Calculated properties

Al₂Pd [Fm-3m]; PBEsol; unit-cell parameter a: 5.8875 Å
ethylenediamine-promoted Ge–Si bond hydrolysis of the SiGe cluster model GeH₂(SiH₃)-SiH₃ in water, direct reaction in 1 M etchant without forming an adduct, 3 extra explicit solvent waters; PBE0-D3(BJ)/SMD//B3LYP-D4 (remark: this method missed its lab check; the change with temperature is unreliable; rough, as its top isn't a saddle; ωB97M-V's barriers for Ge and SiGe are far above those from measured etch rates); log10 of the pseudo-first-order Eyring rate constant per bond in s⁻¹ at 80 °C and 1 mol/L etchant: -9.5